Calculated properties

gaseous Ir(C5Me5)(C2H4)2⁻, doublet, anion of: bis(ethylene)(pentamethylcyclopentadienyl)iridium by ωB97X-D3(BJ) (remark: more diffuse functions might bind the anion more; the ion is at best metastable) => stockholder (Hirshfeld) charge on Ir 0.20 e, Hirshfeld charge on the pentamethylcyclopentadienyl ligand -0.53 e, least positive Hirshfeld charge on one ethylene ligand -0.34 e, most positive Hirshfeld charge on one ethylene ligand -0.33 e, Hirshfeld spin on Ir 0.31, Hirshfeld spin population on the pentamethylcyclopentadienyl ligand 0.53
In-doped wurtzite GaN with In on 16.7% of cation sites, (0001) film, -1% epitaxial strain, one Ga40In8N48 SQS supercell by r2SCAN+rVV10 => ECN of Ga 4.0, mean interatomic distance from Ga to its bonded neighbors 1.943 angstrom, ECN of In 4.0, mean interatomic distance from In to its bonded neighbors 2.111 angstrom, ECN of N 3.9, mean interatomic distance from N to its bonded neighbors 1.960 angstrom
the Σ3 (55-4)/(-1-18)[1-10] asymmetric tilt grain boundary in bcc Mo by GGA-PBEsol (remark: the same calculation in r2SCAN missed its lab check) => σ_GB (grain boundary energy) 1.139 J m-2
thermal ALD of Rh on Rh(111) from Rh(hfac)(CO)2, then SiH4, doses: 10 Pa for 2 s then 100 Pa for 10 s, with 5 s purges, hfac: hexafluoroacetylacetonate by a mean-field microkinetic model on rev-vdW-DF2 (worse than guessing on published processes) (remark: this model missed its lab check; the model has no sink for the precursor's carbon, so any that stays limits growth; no growth of Rh, with solid Si favoured; that may be false, as this functional puts deposition too far uphill) => net Rh gain per ALD cycle at a substrate temperature of 100 °C 0.00 atoms/nm², net Rh gain per ALD cycle at a substrate temperature of 200 °C 0.00 atoms/nm², net Rh gain per ALD cycle at a substrate temperature of 300 °C 0.00 atoms/nm², net Rh gain per ALD cycle at a substrate temperature of 400 °C 0.00 atoms/nm²
one Ca atom on free-standing monolayer 1H-WS2 with two S vacancies, one in each face and as close as they can be by rev-vdW-DF2 on r2SCAN+rVV10 geometries (remark: the same calculation in r2SCAN+rVV10 missed its lab check) => binding strength at the deepest site, measured from the isolated atom (positive if bound) 2.95 eV, E_TS − E_free atom for penetration through the sheet 4.12 eV, energy at the most stable site relative to an adatom on the pristine sheet -2.09 eV, transition-state energy for passing through the sheet, relative to an adatom on the pristine sheet 4.98 eV
Al, substitutional Re dopant by r²SCAN (remark: the same calculation in PBEsol missed its lab check) => Ω_rel -6.4 Å3, strain derivative of the formation energy under tensile biaxial strain in the (111) plane 44 meV/%, ∂E_form/∂ε for [100] uniaxial loading with free lateral relaxation, tensile strain positive 13 meV/%
dehydrated amorphous SiO2 with 1.4 free OH groups per nm² and strained, exposed Si atoms, reaction MoOCl4 → MoOCl2* + Cl* + Cl* (in which further bonds part too, opening one of the surface's Si-O bonds), cell footprint 1.45 nm², gas pressure set to 10 Pa by transition-state theory on rev-vdW-DF2//r2SCAN+rVV10 (remark: this method missed its lab check on sticking probabilities; a lower path may exist; one patch of a glass that a learned potential made; the slab has a lower form; with estimated vibrations) => base-10 logarithm of the unimolecular rate constant from the adsorbed state in s⁻¹ at 250 °C 12.2
pristine (100) facet of Cu, ordered monolayer of the phosphonic acid C12H11O3P (R-PO(OH)2 → RPO3H* + ½ H2, R = biphenyl-4-yl) by rev-vdW-DF2 (remark: not checked against measurements; a small difference, which magnifies errors; at one density or more, a proton has passed between the heads, so the equation gives their average form) => differential reaction energy per molecule from 4.51 to 5.26 molecules/nm² (negative = favorable) 0.0 eV
gas-phase reaction SiCl(CH3)3 + Si(CH3)(OSiH3)3 → Si(CH3)4 + SiCl(OSiH3)3, second reactant: a molecular model of a methyl; surface modeled: a low-k organosilicate by PBE0-D3(BJ)//ωB97X-D3(BJ) (remark: not checked against measurements; another of the model's groups binds in the highest saddle, which may lie too low) => enthalpy change at 298 K from the separated reactants to the singlet activated complex of step 1 of 2 213.1 kJ/mol
Mo in place of one Ti atom 0.2 Å below the TiN(100) surface by rev-vdW-DF2 (remark: this method missed its lab check on pure metals; run without spin, though it may be magnetic) => substitution energy of Mo for Ti relative to bulk Mo and bulk Ti 2.96 eV, segregation energy relative to the equivalent site 4.2 Å below the surface (negative if this site is favored) -0.19 eV
C dangling bond (backed by three Si, a C adatom over a second-layer C) with added H near the interface of SiO2 on the polar faces of 4H-SiC, depth 0.4 Å in a-SiO2 from interface 1, on Si-face 4H-SiC (0001) by HSE (remark: one site in one model) => net spin moment, q = +1 1 μB, largest Hirshfeld atomic magnetic moment, on C, in charge state +1 0.30 μB
electron-induced loss of a singly charged oxygen cation from gas-phase MoO2Cl leaving neutral MoOCl and 2 free electrons by CCSD(T)//ωB97X-D3(BJ) (remark: not checked against measurements; a large triples correction) => reaction threshold energy from thermochemistry at 0 K 19.83 eV